DFT results

compound	space group	case	measured	theory	remark	result
ZrAuZn4	P6/mmm	Hf substituting for Zr, 1 in 6	-	BEEF-vdW	-	density of states within about 0.4 eV of the Fermi energy 0.405 states/eV per atom
Ti<sub>3</sub>Si<sub>5</sub>Ge	C2	-	-	vdW-DF-cx	-	density of states within about 0.4 eV of the Fermi energy 0.425 states/eV per atom
Ca2Pd2Bi	C2/c	(100) surface, 14.6 Å film	-	DFT-r2SCAN	-	mean NN distance 2.789 Å; slab thickness between the outermost nuclei 12.66 Å; minimum interatomic distance 2.678 Å
Co<sub>2</sub>RhSc<sub>3</sub>Ge<sub>3</sub>	Amm2	(0 1 0) surface, 5.5 Å thick layer	-	HISS	-	calculated band gap E<sub>g</sub> 0.00 eV
ZnSiO<sub>3</sub> ilmenite	-	substitutional Ni impurity at the Zn site, 1 out of 8	-	DFT-PBEsol	-	net spin magnetic moment per cell 2 Bohr magnetons; largest atomic spin magnetic moment 1.573 Bohr magnetons
SrMgPt2Zn	I-4m2	Ca substituting for Sr, 1 in 5	-	DFT-r2SCAN	-	density of states within about 0.4 eV of the Fermi energy 0.330 states/eV per atom
Co<sub>2</sub>FeGe<sub>2</sub>	Pmma	substitutional Sb impurity at the Ge site (9-fold site), 25% Sb doping	-	r2SCAN+rVV10	-	density of states within about 0.4 eV of the Fermi energy 0.632 states/eV per atom; degree of spin polarisation around E<sub>F</sub> -27.37 %; net spin magnetic moment per cell 6.798 Bohr magnetons; largest atomic spin magnetic moment 2.779 Bohr magnetons
CuTiHf	P4/mmm	-	-	DFT-PBEsol	-	V/N 16.5 Å^3/atom
TaHfC<sub>2</sub>	P4/nmm	(1 0 0) surface, 9.6 Å thick layer	-	DFT-PBEsol	-	density of states within about 0.2 eV of the Fermi energy 0.362 states/eV per atom
TiCoSi	P-62m	Ag substituting for Si (next to 3 Co and 6 Ti), 1 in 9	-	PET-OMat-S (machine-learned potential)	-	substitution energy 3.47 eV
PdBaGe<sub>2</sub>	R-3m	(10-10) surface, 12.4 Å thick layer	-	DFT-HSE06	-	work function φ 3.43 eV
CuAg<sub>2</sub>SbSe<sub>4</sub>	I-42m	substitutional Li impurity at the Ag site, 1 out of 8	-	r2SCAN+D4+SOC	-	density of states within about 0.4 eV of the Fermi energy 0.253 states/eV per atom
Al<sub>2</sub>In<sub>2</sub>P<sub>3</sub>As	Cmm2	neutral Al-on-In antisite defect, 32-atom cell, chemical potentials of the pure elements	-	revTPSS	doubtful: it includes the strain energy of another functional's geometry	ΔE<sub>f</sub> -0.80 eV
Al<sub>4</sub>SrO<sub>7</sub>	C2/c	substitutional Rb impurity at the Sr site, 1 out of 4	-	r2SCAN+D3(BJ)	doubtful: it includes the strain energy of another functional's geometry	substitution energy 5.64 eV
delta-GaSe	-	two-dimensional crystal, 1-layer-thick film	GaSe (phase not stated): electron affinity = 3.35 eV	r2SCAN+D3(BJ)	-	electron affinity (EA) 3.49 eV
Rb<sub>2</sub>GeClBr<sub>3</sub>	Immm	-	-	DFT-PBEsol	-	B<sub>0</sub> 20 GPa